Simulation summary

An O atom (in C2H6AlO3; bonded to O and C; accepting an H bond from O) of the adsorbed product of the step O-AlMe2* + O3 → O-AlMe(CH2-OOOH)* (earlier: AlMe3 monomer binds at O-H and loses Me as CH4) on OH-terminated α-cristobalite SiO₂(101) bearing 4.9 single Si–OH groups per square nanometer (coverage 0.61 per nm²) was studied in HSE06 ΔSCF on r²SCAN+rVV10 geometries (remark: its lab check passed, but had no case like this; the product may have lower forms), where its core-level O 1s binding energy (from the vacuum level of the adsorbate-free surface, calibrated to one measured line) equals 539.27 eV and its core-level O 1s binding-energy shift (relative to the substrate's own line) equals 1.31 eV.